Computed values

gaseous W(CO)3(py), name: tricarbonyl(pyridine)tungsten; ωB97M-V//ωB97X-D3(BJ) (remark: not checked against measurements); IE_ad 6.53 eV
gaseous SbCl2(OtBu), name: (tert-butoxo)dichloroantimony; ωB97M-V//ωB97X-D3(BJ) (remark: not checked against measurements; the ion is at best metastable); IE_ad 9.37 eV
gaseous Co(C2Me2), name: (2-butyne)cobalt; ωB97M-V//ωB97X-D3(BJ) (remark: not checked against measurements; a ground state's spin is unsure); IE_ad 5.57 eV
gaseous TeCl(NiPr2), name: chloro(diisopropylamido)tellurium; CCSD(T)//ωB97X-D3(BJ) (remark: not checked against measurements; the ion is at best metastable); IE_ad 7.62 eV
gaseous NiH(iPr-amd), name: (N,N'-diisopropylacetamidinato)hydridonickel; r2SCAN-D4//ωB97X-D3(BJ) (remark: not checked against measurements; a ground state's spin is unsure); IE_ad 6.98 eV
gaseous Fe(CO)3(NH3), name: amminetricarbonyliron; CCSD(T)//ωB97X-D3(BJ) (remark: not checked against measurements; a large triples correction; spin-contaminated; a ground state's spin is unsure); IE_ad 6.67 eV